Within GGA-PBEsol, a thin film exposing the (101) face of Ru₂EuAs₂ (with a thickness of about 8 Å) is found to have a calculated band gap of 0.00 eV.
PdRh$_{4}$Mg$_{5}$ [No. 123] was studied in r2SCAN+rVV10, where its calculated band gap equals 0.00 eV.
Within GGA-PBEsol, Mg$_{4}$CaSrO$_{6}$ [No. 5] is found to have a calculated band gap of 3.79 eV.
Within HSE, the (100) face of MoWNb [No. 107] (11.1 Å film) is found to have a calculated band gap of 0.00 eV.
Fe4Pd5 [I4/mmm] was studied in HISS, where its calculated band gap equals 0.00 eV.
The (100) face of BiMgCs [No. 129] (7.5 Å film) was studied in r²SCAN, where its calculated band gap equals 0.76 eV.
Within HSE, RhIrLa$_{2}$Mg$_{4}$ [No. 38] is found to have a calculated band gap of 0.00 eV.
Within GGA-PBEsol, the (110) face of ZnAuPd$_{2}$ [No. 225] (11.0 Å film) is found to have a calculated band gap of 0.00 eV.
Within HISS, a (001) slab of NbTaSc$_{2}$Ge$_{2}$ (about 15 Å thick, with Hf for the outermost Sc) is found to have a calculated band gap of 0.00 eV.
Zn$_{3}$NiZr [No. 11] was studied in r2SCAN+rVV10, where its calculated band gap equals 0.00 eV.
A (101) slab of CdO (about 10 Å thick, with Zn for the outermost Cd) was studied in HSE, where its calculated band gap equals 2.15 eV.
ordered Ba₀.₅Sr₀.₅Ca₂PSb [I4mm, no. 107] was studied in HSE, where its calculated band gap equals 2.27 eV.